Compound  Symmetry  Functional  Calculated energy gap [eV]  expt.
Ta<sub>2</sub>CaO<sub>6</sub>  No. 62  HSE06  5.11  Ta2CaO6 (phase not stated): band gap 4.0 eV